Simulation summary

| formula | case | theory | remark | result |
|---|---|---|---|---|
| a-HfO2 (6.7 OH/nm²) | reaction MoOCl4 → MoOCl3* + Cl*, 1.19 nm² periodic slab model | r2SCAN+rVV10 | one patch of a glass that a learned potential made; other bonds change too | Mo–O separation at the saddle point for the bond that forms 1.79 Å; Cl–Hf separation at the saddle point for the bond that forms 2.59 Å; Mo–Cl separation at the saddle point for the bond that breaks 2.82 Å; lower limit on the imaginary-mode wavenumber at the TS 43 1/cm; zero-point correction to the activation energy measured from the separated reactants 0.03 eV |
| molybdenum (110) surface with an ordered (2×1) oxygen adlayer in three-fold hollows at half-monolayer coverage | reaction Ru(tmm)(CO)3 → RuC6H6O2* + CO* (Ru(tmm)(CO)3 = tricarbonyl(trimethylenemethane)ruthenium) at a full inhibitor layer of (dimethylamino)trimethylsilane (bound by SiMe3(NMe2) → SiC3H9* + C2H6N*; 1.1 per nm²), less one molecule per cell,, 1.82 nm² periodic slab model | r2SCAN+rVV10 | not checked against measurements; from a constrained structure, not a true saddle | saddle-point energy relative to the isolated reactants -0.85 eV; TS energy on the inhibited surface relative to that on the uninhibited surface, each at its best site -0.39 eV |
| Si0.5Ge0.5(100):OH,H with OH on Si and H on Ge in each dimer, alternating sides along the row | reaction O-[C3H9Si]* + HfCl4 → O-HfCl3* + [C3H9Si]Cl at a full inhibitor layer of (dimethylamino)trimethylsilane (bound by SiMe3(NMe2) + H* → SiC3H9* + C2H7N; 3.3 per nm²), less one molecule per cell,, 1.22 nm² periodic slab model | rev-vdW-DF2//r2SCAN+rVV10 | not checked against measurements; one random arrangement of the alloy | saddle-point energy relative to the isolated reactants 1.24 eV; transition-state energy relative to the adsorbed state 2.12 eV; energy of the adsorbed products relative to the separated reactants 0.31 eV; E(separated products) − E(separated reactants) -0.03 eV |
| bare W(110) | reaction MoCl5 → MoCl4* + Cl* at a full inhibitor layer of 1,2-ethanedithiol (bound by ethanedithiol → C2H5S2* + ½ H2; 3.4 per nm²), 1.48 nm² cell | r2SCAN+rVV10 | may include the layer's own decomposition; other bonds change too; the inhibitors move aside, over an unknown barrier | qB(reacting Cl, TS) from Bader charge analysis -0.61 e |
| amorphous MoO3 with 4.1 OH/nm² (model of the native oxide on Mo) | reaction [C4H12NSi]* + Ru(tmm)(CO)3 → [C4H12NSi]Ru(tmm)(CO)2* + CO (Ru(tmm)(CO)3 = tricarbonyl(trimethylenemethane)ruthenium) at a full inhibitor layer of bis(dimethylamino)dimethylsilane (bound by SiMe2(NMe2)2 + H* → SiC4H12N* + C2H7N; 2.0 per nm²), less one molecule per cell,, 1.46 nm² periodic slab model | r2SCAN+rVV10 | not checked against measurements; one patch of a glass that a learned potential made | energy of the adsorbed products relative to the separated reactants 0.42 eV; E(separated products) − E(separated reactants) 0.64 eV |
| amorphous Si3N4 film surface with NH2 and NH site densities of 4.3 and 4.3 nm⁻², respectively | reaction N-[C6H12BO2]* + HfCl4 → N-HfCl3* + [C6H12BO2]Cl at a full inhibitor layer of pinacolborane (bound by HBpin + H* → BC6H12O2* + H2; 1.7 per nm²), 1.16 nm² periodic slab model | HSE06-D3(BJ)//r2SCAN+rVV10 | not checked against measurements; its edge-sharing tetrahedra may be unusually reactive; one patch of a glass that a learned potential made; the slab has a lower form | energy of the adsorbed products relative to the separated reactants -1.41 eV; E(separated products) − E(separated reactants) -0.34 eV |
| clean cobalt (0001) surface | reaction C6H9* + H2 → hexyne + H* at a full inhibitor layer of 3-hexyne (bound by hexyne → C6H9* + ½ H2; 3.4 per nm²), A = 1.47 nm², P = 10 Pa | transition-state theory on r2SCAN+rVV10 | this method missed its lab check on layers' densities and losses | Arrhenius activation energy for desorption of the gaseous product at 250 °C 1.81 eV; log10 of the frequency factor for desorption of the gaseous product in s⁻¹ at 250 °C 20.2; log10 of the desorption rate constant of the gaseous product in s⁻¹ at 250 °C 2.7 |
| (101) face of α-cristobalite (SiO2) bearing 4.9 NH2 groups per square nanometer | reaction N-H* + Ru(tmm)(CO)3 → N-Ru(CO)3(tmm·H)* (Ru(tmm)(CO)3 = tricarbonyl(trimethylenemethane)ruthenium), 1.63 nm² periodic slab model | HSE06-D3(BJ)//r2SCAN+rVV10 | not checked against measurements; the slab has a lower form; the surface is metastable, as it has a lower form | energy of the adsorbed products relative to the separated reactants -0.20 eV |
| clean rhodium (111) surface | reaction Ru(EtCp)2 → Ru(EtCp)* + EtCp* (Ru(EtCp)2 = bis(ethylcyclopentadienyl)ruthenium), A = 0.99 nm², P = 10 Pa | transition-state theory on rev-vdW-DF2//r2SCAN+rVV10 | this method missed its lab check on sticking probabilities; a higher saddle may lie on the way; crowded by its periodic images; its electronic state is in doubt; r2SCAN+rVV10's magnetism here may be an artefact; the adsorbed molecule has a nearly broken bond | Arrhenius parameter Ea for the rate constant from the adsorbed state at 250 °C 0.15 eV; log10 of the rate constant from the adsorbed state in s⁻¹ at 250 °C 11.8 |
| distorted bare cubic TaN(100) surface | reaction HfCl4 → HfCl3* + Cl* at a full inhibitor layer of pyridine (bound by pyridine → C5H4N* + ½ H2; 5.2 per nm²), A = 1.54 nm², P = 10 Pa | transition-state theory on r2SCAN+rVV10 | not checked against measurements; from a constrained structure, not a true saddle; its electronic state is in doubt; the ideal slab's distortion is peculiar to this cell; the reference layer relaxed to a lower form; the top may be a constrained point on the way into the layer; with estimated vibrations | Arrhenius parameter Ea for the rate constant from the adsorbed state at 250 °C 2.28 eV; log10(ν / s⁻¹) of the reaction out of the adsorbed state at 250 °C 11.6; log10 of the rate constant from the adsorbed state in s⁻¹ at 250 °C -10.4; log10 of the site-normalised forward rate (s⁻¹) at 250 °C, reverse step neglected -20.3 |
| bare TiN(100) | reaction C2H5* → C2H4 + H* at a full inhibitor layer of iodoethane (bound by EtI → C2H5* + I*; 1.7 per nm²), 1.78 nm² cell | transition-state theory on optB88-vdW//r2SCAN+rVV10 | r2SCAN+rVV10 missed its lab check on layers' densities and losses | Arrhenius Ea,fwd at 250 °C 1.10 eV; log10 k_fwd (k_fwd in s⁻¹) at 250 °C 2.6; log10 of the rate constant of the reverse reaction in s⁻¹ at 250 °C 9.1; Arrhenius activation energy for desorption of the gaseous product at 250 °C 0.68 eV; log10 of the desorption rate constant of the gaseous product in s⁻¹ at 250 °C 9.2 |
| AlN(0001), with NH2 on three in four of the top Al atoms and NH3 on the rest, carrying the product of N-H* + MoCp2H2 → N-MoH2(C5H5)* + CpH | H2 adsorbed, 1.00 nm² cell, gas at 10 Pa | transition-state theory on r2SCAN+rVV10 | not checked against measurements; the polar slab has an unscreened field; the precursor's own reaction is doubtful | log10 of the equilibrium site occupancy (fraction of sites) by the intact molecule at 250 °C, neglecting reactions -7.8 |
| clean platinum (111) surface | reaction Hf(NMe2)4 → Hf(NMe2)3* + NMe2* (Hf(NMe2)4 = tetrakis(dimethylamido)hafnium) at a full inhibitor layer of butanal (bound by butanal → C4H7O* + ½ H2; 5.4 per nm²), less one molecule per cell,, 1.67 nm² periodic slab model | r2SCAN+rVV10 | not checked against measurements; from a constrained structure, not a true saddle; the reference layer relaxed to a lower form | saddle-point energy relative to the isolated reactants 1.44 eV; transition-state energy relative to the adsorbed state 2.23 eV; TS energy on the inhibited surface relative to that on the uninhibited surface, each at its best site 4.82 eV |
| bare Ru(0001) | triisobutylaluminium adsorbed on a full inhibitor layer of aniline (bound by aniline → C6H6N* + ½ H2; 1.9 per nm²), less one molecule per cell,, 1.57 nm² cell | r2SCAN+rVV10 | not checked against measurements | adsorption energy of the intact molecule, negative when bound -2.39 eV |
| (0001) face of 4H-SiC with a single hydrogen atom on every outermost silicon | reaction Si-H* + Hf(MeCp)2Me(OMe) → Si-Me* + HfH(MeCp)2(OMe) (Hf(MeCp)2Me(OMe) = methoxo(methyl)bis(methylcyclopentadienyl)hafnium), 0.98 nm² periodic slab model | ωB97M-V//r2SCAN+rVV10 | not checked against measurements; on the hexagonally stacked one of this polytype's two terraces | energy of the adsorbed products relative to the separated reactants -1.19 eV; E(separated products) − E(separated reactants) -0.33 eV; E_des of the gaseous product 0.86 eV |
| Co(0001), with a full layer of H in fcc hollows versus amorphous SiO2 with 4.1 OH per nm² | initial uptake of tricarbonyl(trimethylenemethane)ruthenium with no inhibitor, precursor at 10 Pa | transition-state theory on r2SCAN+rVV10 (no better than guessing on published processes) | this method missed its lab check on sticking probabilities; first steps on ideal surfaces, not a film's selectivity; one patch of a glass that a learned potential made; the limits are for a further step that takes 1 s or no time; the reference surface relaxed to a lower form; the slab has a lower form; this approach missed its lab check on selectivity; uptake on H-covered Co may be too low | lower-bound estimate of lg[R(H-covered Co)/R(SiO2)], T = 250 °C -13.1; lower-bound estimate of lg[R(H-covered Co)/R(SiO2)], T = 350 °C -12.3; upper limit of the decimal logarithm of the uptake rate on Co covered with H relative to that on SiO2 at 250 °C -11.6; upper limit of the decimal logarithm of the uptake rate on Co covered with H relative to that on SiO2 at 350 °C -7.3 |
| NH2/H-terminated Si(100)-(2×1) (one of each per dimer, all NH2 on the same side of the dimer row) | reaction Si-H* + Ru(EtCp)2 → Si-Ru(EtCp)* + EtCpH (Ru(EtCp)2 = bis(ethylcyclopentadienyl)ruthenium) at a full inhibitor layer of butanethiol (bound by BuSH + NH2* → C4H9S* + NH3; 3.4 per nm²), less one molecule per cell,, A = 1.18 nm², P = 10 Pa | transition-state theory on HSE06-D3(BJ)//r2SCAN+rVV10 | not checked against measurements; a spectator ligand has slipped on or left its metal; an unconfirmed saddle; with estimated vibrations | log10 of the rate constant of the reverse reaction in s⁻¹ at 250 °C 0.9; log10 of the reactive sticking probability at 250 °C -21.8 |
| a-WO3 with 4.1 OH/nm² (W native oxide model) | reaction O-H* + MoO2Cl2 → O-MoO2Cl* + HCl at a full inhibitor layer of butylphosphonic acid (bound by BuPO3H2 + OH* → PC4H10O3* + H2O; 1.4 per nm²), less one molecule per cell,, 1.46 nm² periodic slab model | optB88-vdW//r2SCAN+rVV10 | not checked against measurements; one patch of a glass that a learned potential made | energy of the adsorbed products relative to the separated reactants -0.52 eV; E(separated products) − E(separated reactants) -0.29 eV |
| hydroxylated monoclinic ZrO2(-111), with 4.5 bridging OH per nm², carrying the product of O-H* + Ru(EtCp)(NC4H4) → O-Ru(EtCp)* + pyrrole | reaction Ru(EtCp)* + H2 → RuH* + EtCpH, 1.33 nm² cell | r2SCAN+rVV10 | not checked against measurements; the precursor's own reaction is doubtful | E(separated products) − E(separated reactants) 3.20 eV |
| model of the native oxide film on cobalt, wurtzite CoO(0001) with bridging OH at a surface density of 5.7 nm⁻² | reaction C2H5O* → C2H4O + H* at a full inhibitor layer of ethanol (bound by EtOH + OH* → C2H5O* + H2O; 5.7 per nm²), 1.40 nm² periodic slab model | transition-state theory on HSE06-D3(BJ)//r2SCAN+rVV10 | r2SCAN+rVV10 missed its lab check on layers' densities and losses; with estimated vibrations | Arrhenius activation energy for desorption of the gaseous product at 250 °C 0.80 eV; log10 of the desorption rate constant of the gaseous product in s⁻¹ at 250 °C 9.2 |
| disordered RuO2 layer on Ru(0001), with 3.8 OH per nm² (a model of ruthenium's native oxide), carrying the product of O-H* + MoOF4 → O-MoOF3* + HF | reaction MoOF3* + H2 → MoHF3(OH)*, 1.57 nm² periodic slab model | r2SCAN+rVV10 | one patch of a glass that a learned potential made | length of the new H-O bond in the product 0.96 Å; length of the new Mo-H bond in the product 1.71 Å |
| adsorbate-free amorphous Al2O3 | reaction Ru(tmm)(CO)3 → Ru(tmm)(CO)2* + CO (Ru(tmm)(CO)3 = tricarbonyl(trimethylenemethane)ruthenium) at a full inhibitor layer of aniline (bound by aniline → C6H6N* + H*; 2.7 per nm²), 1.11 nm² periodic slab model | r2SCAN+rVV10 | not checked against measurements; one patch of a glass that a learned potential made | energy of the adsorbed products relative to the separated reactants 1.65 eV; E(separated products) − E(separated reactants) 1.48 eV |
| bare Ta(110) | reaction MoCl5 → MoCl4* + Cl* at a full inhibitor layer of aniline (bound by aniline → C6H6N* + ½ H2; 2.4 per nm²), less one molecule per cell,, 1.23 nm² cell | optB88-vdW//r2SCAN+rVV10 | not checked against measurements; its electronic state is in doubt | saddle-point energy relative to the isolated reactants -6.26 eV; transition-state energy relative to the adsorbed state 0.35 eV; energy of the adsorbed products relative to the separated reactants -6.40 eV |
| hydroxylated hexagonal La2O3(0001), with 10.0 OH per nm² | reaction MoCl5 → MoCl4* + Cl* at a full inhibitor layer of butanethiol (bound by BuSH + OH* → C4H9S* + H2O; 5.8 per nm²), 1.20 nm² cell, gas at 10 Pa | transition-state theory on rev-vdW-DF2//r2SCAN+rVV10 | not checked against measurements; a structure isn't fully relaxed; a surface atom is drawn up, over an unknown barrier; from a constrained structure, not a true saddle; the slab has a lower form; the surface has many forms, and lower ones may exist; with estimated vibrations | log10 of the rate constant from the adsorbed state in s⁻¹ at 400 °C -18.0 |
| GaN(0001) with 75% of the surface Ga atoms bearing OH and 25% bearing H2O | reaction Mo(CO)6 → Mo(CO)5* + CO, 1.05 nm² periodic slab model | r2SCAN+rVV10 | the polar slab has an unscreened field; the slab has a lower form | length of the new Mo-O bond in the product 2.39 Å |